{"compound": "Pt₅Ni₇", "space_group": "Pmmm, no. 47", "method": "GGA-PBEsol", "formation enthalpy [eV/atom]": -0.05}
{"compound": "BaTiP₂", "space_group": "P4/nmm, no. 129", "method": "r2SCAN meta-GGA", "formation enthalpy [eV/atom]": -1.26}